We ran LDA on Ge₂CdBr₆ in P-31m, trigonal (remark: without LO-TO splitting) and found that its top zone-centre optical mode is 205 cm⁻¹. We ran SevenNet-0 (machine-learned potential) on Ca₃SeTe₂ in P-3m1, trigonal (remark: without LO-TO splitting) and found that its top zone-centre optical mode is 198 cm⁻¹. We ran PET-OMAD-S (machine-learned potential) on NbW₄PtAl₂ in Pm, monoclinic (remark: without LO-TO splitting) and found that its top zone-centre optical mode is 355 cm⁻¹. When NbIr₂Al₅ in I4/mmm, tetragonal is calculated with MACE-MPA-0 (machine-learned potential) (remark: without LO-TO splitting), the top zone-centre optical mode is 344 cm⁻¹. When In7P2As4Sb in R3m is calculated with PET-OMAD-S+D3(BJ) (machine-learned potential) (remark: without LO-TO splitting), the top zone-centre optical mode is 322 cm⁻¹. We ran PBEsol on CaHfN₂ in P4/nmm, tetragonal (remark: without LO-TO splitting) and found that its top zone-centre optical mode is 756 cm⁻¹. We ran MACE-MPA-0 (machine-learned potential) on antiperovskite Ba₃SnO (+3% [001] uniaxial strain) (remark: without LO-TO splitting) and found that its top zone-centre optical mode is 140 cm⁻¹. When SrAu₃ in R-3m, rhombohedral is calculated with PET-OMat-S (machine-learned potential) (remark: without LO-TO splitting), the top zone-centre optical mode is 128 cm⁻¹. When Ca₂NiPdO₆ in R3, rhombohedral is calculated with PET-OMat-S (machine-learned potential) (remark: without LO-TO splitting), the top zone-centre optical mode is 623 cm⁻¹. When CsKGe2H6 in Pm is calculated with PET-OMat-S (machine-learned potential) (remark: without LO-TO splitting), the top zone-centre optical mode is 1714 cm⁻¹. We ran PET-OMat-S (machine-learned potential) on Sc2Co2Zn in Immm (remark: without LO-TO splitting) and found that its top zone-centre optical mode is 267 cm⁻¹. When Hf₃Pt in Pm-3n, cubic is calculated with MACE-MPA-0 (machine-learned potential) (remark: without LO-TO splitting), the top zone-centre optical mode is 134 cm⁻¹.